monoclinic PdCoB2 [P21/c] (superlattice with a 2 + 2 repeat) was studied in PET-OMat-S (machine-learned potential), where its bulk modulus equals 251 GPa.

orthorhombic Ir10TiTa [Pmmm] (superlattice with a 1 + 1 repeat) was studied in SevenNet-0 (machine-learned potential), where its bulk modulus equals 313 GPa.

Within PBEsol, trigonal ordered In0.5Ga0.5P [P3m1] (superlattice with a 2 + 2 repeat) is found to have a bulk modulus of 73 GPa.

orthorhombic Cu2Ni3Co3 [Pmm2] (superlattice with a 1 + 1 repeat) was studied in MACE-MPA-0 (machine-learned potential), where its bulk modulus equals 184 GPa.